Simulation summary

Within harmonic phonons (r2SCAN+U, with PBEsol+U's Born charges), LiCo₂O₄ [P2/m, No. 10] (element: Li) is found to have an RMS displacement of Li along one axis at 0 K (r2SCAN+U) of 0.0993 Å and an RMS displacement of Li along one axis at 298 K (r2SCAN+U) of 0.151 Å.